O vacancy near the interface of SiO2 on Si0.25Ge0.75(001) at its own lattice constant, d = 1.5 Å from interface 1 into a-SiO2, local coordination 2 × Si; HISS (remark: one site in one model; one charge is only metastable; the same calculation in HSE06 missed its lab check); trap energy ET − EV for the +1/0 transition, with respect to the Si0.25Ge0.75 valence band: -1.81 eV